1. substitutional Zn on Ge or Si sites at the Ge/Si(111) interface, 1.95×10¹⁴ cm⁻²: HSE06 energy with respect to the main interfacial site when replacing Si in the silicon interior 0.91 eV, relative energy E$_{rel}$ on a lattice site in the 1st atomic plane of Ge (main interface site taken as zero) 0.10 eV, energy for Ge-site substitution in the second atomic layer of Ge with respect to the main interfacial site 0.00 eV, energy with respect to the main interfacial site when replacing Ge in the germanium interior -0.10 eV